formula, system, functional, remark, min E_seg vs. substitutional solute in bulk W (E_seg < 0: segregation favored) [eV]
Ti at the Σ3 (112)[11̄0] symmetric tilt grain boundary of bcc W, 0.74 nm² per solute atom, PBEsol, the same calculation in r2SCAN missed its lab check, 0.20